adsorbate-free Co(0001), surface Co atom (bonded to 9 Co, and to Si of the adsorbate; 0.1 Å below the adsorbate-free surface's top heavy atom) beside reacted Si(nPr)Cl3 (split into C3H7ClSi (on Co) and 2 × Cl (on Co)), θ = 1.19 nm⁻² by RPBE ΔSCF on r2SCAN+rVV10 geometries (remark: its lab check passed, but had no case like this; its calibration, in a metal, may not carry over; other products may be lower; about the mean of a spin-split line) -> cobalt 2p3/2 electron binding energy below the Fermi level after calibration against a single experimental peak 778.33 eV